ZnIn₂SeS₃ in P1 by r²SCAN+rVV10 shifted to the HSE06 gap -> computed energy difference ΔE (absorption onset minus band gap) 0.10 eV, threshold energy for direct absorption of 10 per micrometer 3.45 eV, direct absorption coefficient at 589 nm 0.00 per μm, limiting efficiency of a 0.5-micrometre-thick solar cell based on the direct absorption spectrum 13.0 %
Na₅GdMo₄O₁₆ in I4₁/a by r2SCAN meta-GGA -> total magnetic moment per atom 0.3 μB/atom
Zr₃Br₄Cl₂ in P3m1 by r²SCAN+rVV10 shifted to the HSE06 gap -> computed energy difference ΔE (absorption onset minus band gap) 0.77 eV, threshold energy for direct absorption of 10 per micrometer 1.97 eV, limiting efficiency of a 0.5-micrometre-thick solar cell based on the direct absorption spectrum 12.8 %
CsSrSbCl₆ in P312 by r²SCAN+rVV10 -> electron mass m* in the basal (ab) plane 1.5 m_e, c-axis electron effective mass 1.1 m_e
W₃Mo in Cmmm by r2SCAN meta-GGA -> unscreened plasma energy of the conduction electrons 7.58 eV, unscreened plasma energy (minimum over polarisation directions) 7.51 eV, lowest plasmon energy ħω_pl 15.71 eV, solar absorptance of an opaque sample 37 %, T_vis of a 10 nm film 16 %, width of the hyperbolic frequency range 0.00 eV
PtTi₄S₈ in C2/m by r2SCAN meta-GGA -> elastic tensor component C44 57.3 GPa, elastic tensor component C55 28.5 GPa, elastic tensor component C66 21.3 GPa, elastic tensor component C15 -1.9 GPa, elastic tensor component C25 -8.5 GPa, elastic tensor component C35 6.9 GPa
W₂CoPt in I4/mmm by r2SCAN meta-GGA -> shear modulus of elasticity 125 GPa, Young's modulus 327 GPa, Poisson's ratio σ 0.31, mass density 18.1 g/cc, bulk modulus 283 GPa, universal elastic anisotropy index 2.2
YWMnSi₂ in I4̄m2 by r2SCAN meta-GGA -> ratio of absorption cross-section to particle volume for a small sphere suspended in water at wavelengths of 400 to 700 nm 13 μm²/μm³, ratio of absorption cross-section to particle volume for a small sphere suspended in water at wavelengths of 700 to 1350 nm 4.9 μm²/μm³
C₁₀H₁₈Cl₂N₂O₄Zn in C2/c by r²SCAN+rVV10 -> nearest-neighbour N–H distance 1.03 Å, nearest-neighbour H–C distance 1.09 Å, nearest-neighbour C–O distance 1.24 Å, nearest-neighbour Zn–O distance 1.96 Å, nearest-neighbour Zn–Cl distance 2.24 Å
CrO(PO4) in Cc by r²SCAN+U shifted to the HSE06 gap -> static refractive index n(0) 2.02, clamped-ion dielectric permittivity ε(∞) 4.06, RI at 589 nm 2.09, birefringence Δn at long wavelengths 0.137, birefringence value (Δn) at λ = 589 nm 0.149, Abbe number (ν_d) 16
nickel arsenic sulfide in P2₁/c by HSE06 hybrid DFT -> computed electronic band gap 0.0 eV
Au₇Ge in Fm3̄m by r2SCAN meta-GGA -> ratio of absorption cross-section to particle volume for a small sphere suspended in water at wavelengths of 400 to 700 nm 23 μm²/μm³, ratio of absorption cross-section to particle volume for a small sphere suspended in water at wavelengths of 700 to 1350 nm 2.0 μm²/μm³
Y2AuIn8 in P4/mmm by r2SCAN meta-GGA -> unscreened plasma energy of the conduction electrons 4.78 eV, unscreened plasma energy (minimum over polarisation directions) 3.74 eV, lowest plasmon energy ħω_pl 11.89 eV, plasmonic quality factor −ε_1/ε_2 at 633 nm 0.56, solar absorptance of an opaque sample 29 %, T_vis of a 10 nm film 17 %
RhO2 in Pa-3 by HSE06 hybrid DFT -> size of the largest magnetic moment inside any rhodium atomic sphere 0.38 Bohr magnetons, size of the largest magnetic moment inside any oxygen atomic sphere 0.27 Bohr magnetons
half-Heusler ZrCoSn by r2SCAN meta-GGA -> average QTAIM charge of Zr 1.47 e, average QTAIM charge of Co -1.00 e, average QTAIM charge of Sn -0.47 e
CaMg₂Cu₂Ge₂ in R3̄m by r2SCAN meta-GGA -> reflectivity at 450 nm 53 %, reflectivity at 550 nm 45 %, reflectivity at 633 nm 44 %, reflectivity at 650 nm 44 %
LaMgGe2 in I41/amd by r2SCAN meta-GGA -> average QTAIM charge of La 1.43 e, average QTAIM charge of Mg 1.31 e, average QTAIM charge of Ge -1.37 e
V₂Se₃S in P6̄m2 by r²SCAN+rVV10 -> atomic volume 20 Å^3/atom
Rb₂CeZn₃F₁₂ in R3̄m by r²SCAN shifted to the HSE06 gap -> computed energy difference ΔE (absorption onset minus band gap) 0.96 eV, threshold energy for direct absorption of 10 per micrometer 3.55 eV, direct absorption coefficient at 589 nm 0.00 per μm, limiting efficiency of a 0.5-micrometre-thick solar cell based on the direct absorption spectrum 3.2 %
SrNiF5 in P21/c by r²SCAN+U -> total magnetic moment per atom 0.0 μB/atom
V₆FeAl in Amm2 by r2SCAN meta-GGA -> saturation magnetization 0.026 T, spin polarisation at the Fermi level 7 %
Y₆GeAs₃S₂ in C2/m by r2SCAN meta-GGA -> absorptive part of the interband relative permittivity at 3 eV 8.4, absorptive part of the interband relative permittivity at 5 eV 8.0
CaAu4Zn2 in I4/mmm by r2SCAN meta-GGA -> plasma frequency 5.73 eV, rms electron group velocity at E_F 8.40 ×10⁵ m/s, ρ_0λ product 14.5 ×10⁻¹⁶ Ω m², minimum unscreened plasma frequency 5.68 eV, largest principal value of ω_p 5.82 eV, figure of merit ρλ along the optimal transport axis 14.3 ×10⁻¹⁶ Ω m²
GeSiS₄ in I4̄ by HSE06 hybrid DFT -> computed electronic band gap 3.6 eV